First-principles data

## C24H32N6O2S4 (space group No. 2)
r2SCAN+rVV10 results
field gradient Vzz (O): -13.0 ×10²¹ V/m²
field gradient's asymmetry (O): 0.50
quadrupole coupling size (O): 8.04 MHz
highest NQR line (O): 2.31 MHz

## sulvanite (VCu3S4)
DFT-r2SCAN results
field gradient Vzz (Cu): -1.76 ×10²¹ V/m²
field gradient's asymmetry (Cu): 0.00
quadrupole coupling size (Cu): 9.35 MHz
highest NQR line (Cu): 4.67 MHz
field gradient Vzz (V): 0.00 ×10²¹ V/m²
field gradient Vzz (S): -2.25 ×10²¹ V/m²

## NpInFeO6 (space group No. 102)
r2SCAN+U results
field gradient Vzz (Fe): -1.63 ×10²¹ V/m²
field gradient's asymmetry (Fe): 0.85
field gradient Vzz (In): 4.53 ×10²¹ V/m²
field gradient's asymmetry (In): 0.42
quadrupole coupling size (In): 84.6 MHz
highest NQR line (In): 13.9 MHz

## Al3Cu2Ca (space group No. 63)
DFT-r2SCAN results
field gradient Vzz (Ca): 1.33 ×10²¹ V/m²
field gradient's asymmetry (Ca): 0.59
quadrupole coupling size (Ca): 1.31 MHz
highest NQR line (Ca): 0.270 MHz
field gradient Vzz (Cu): -2.21 ×10²¹ V/m²
field gradient's asymmetry (Cu): 0.39

## Ga2Co3Ca (space group No. 191)
DFT-r2SCAN results
field gradient Vzz (Co): -2.68 ×10²¹ V/m²
field gradient's asymmetry (Co): 0.92
quadrupole coupling size (Co): 27.2 MHz
highest NQR line (Co): 5.29 MHz
field gradient Vzz (Ga): -11.6 ×10²¹ V/m²
field gradient's asymmetry (Ga): 0.00

## Sn6V6Ho (space group No. 191)
DFT-r2SCAN results
field gradient Vzz (V): -5.96 ×10²¹ V/m²
field gradient's asymmetry (V): 0.95
quadrupole coupling size (V): 7.49 MHz
highest NQR line (V): 1.45 MHz

## WVHf (space group No. 74)
DFT-r2SCAN results
field gradient Vzz (Hf): -2.63 ×10²¹ V/m²
field gradient's asymmetry (Hf): 0.77
quadrupole coupling size (Hf): 214 MHz
highest NQR line (Hf): 43.0 MHz
field gradient Vzz (V): -1.71 ×10²¹ V/m²
field gradient's asymmetry (V): 0.15

## LaCa2Si4 (space group No. 71)
DFT-r2SCAN results
field gradient Vzz (Ca): 0.39 ×10²¹ V/m²
field gradient's asymmetry (Ca): 0.61
quadrupole coupling size (Ca): 0.381 MHz
highest NQR line (Ca): 0.079 MHz
field gradient Vzz (La): -4.58 ×10²¹ V/m²
field gradient's asymmetry (La): 0.51